Computed values

crystal  symmetry  theory  resistivity ρ at 300 K [μΩ cm]
Nb2Te  P4/nmm  r2SCAN  176
LiScB2C2  P-6m2  PBEsol  10